Calculated properties

- monoclinic WGeSi (C2/m): SevenNet-l3i5 (machine-learned potential) (remark: without LO-TO splitting) highest zone-center phonon 389 cm-1
- orthorhombic MoPAs (Cmc2_1), -2.25% biaxial strain in the (001) plane: MACE-MPA-0 (machine-learned potential) (remark: without LO-TO splitting) highest zone-center phonon 388 cm-1
- monoclinic C2CuN2S2 (P2_1/c): rVV10 (remark: without LO-TO splitting) highest zone-center phonon 2082 cm-1
- rhombohedral In2HfN2 (R-3m): r2SCAN+D3(BJ) (remark: without LO-TO splitting) highest zone-center phonon 598 cm-1
- Ta4Mo (R-3m), +2.25% uniaxial strain along [11-20]: PBEsol (remark: without LO-TO splitting) highest zone-center phonon 207 cm-1
- rhombohedral CsCO3 (R-3c): PBEsol (remark: without LO-TO splitting) highest zone-center phonon 1429 cm-1
- monoclinic MgCd2SeSTe (Cm), +2% biaxial strain in the (001) plane: PET-OMat-S+D3(BJ) (machine-learned potential) (remark: without LO-TO splitting) highest zone-center phonon 330 cm-1
- tetragonal TiRh2Al3 (P4/mmm), -0.75% biaxial strain in the (001) plane: HISS (remark: without LO-TO splitting) highest zone-center phonon 404 cm-1
- cubic CrMo (Fd-3m): PBEsol (remark: without LO-TO splitting) highest zone-center phonon 249 cm-1
- trigonal BaScAu2Ga2 (P-3m1): r2SCAN (remark: without LO-TO splitting) highest zone-center phonon 214 cm-1
- monoclinic Nb8Ni3Ru (C2/m), -3% biaxial strain in the (001) plane, other dimensions held: PBEsol (remark: without LO-TO splitting) highest zone-center phonon 289 cm-1
- tetragonal TiAuZn2 (P4/mmm): MACE-MPA-0 (machine-learned potential) (remark: without LO-TO splitting) highest zone-center phonon 210 cm-1
- orthorhombic NaSe (disodium diselenide) (Cmce): PBEsol (remark: without LO-TO splitting) highest zone-center phonon 230 cm-1
- tetragonal Ba2MgSe2Cl2 (I4/mmm), on the lattice of Ba2MgS2Cl2: BLYP (remark: without LO-TO splitting) highest zone-center phonon 343 cm-1
- tetragonal SrNi2Si2 (I4/mmm): PBEsol (remark: without LO-TO splitting) highest zone-center phonon 352 cm-1
- cubic Na3TeF (Pm-3m): WC (remark: without LO-TO splitting) highest zone-center phonon 241 cm-1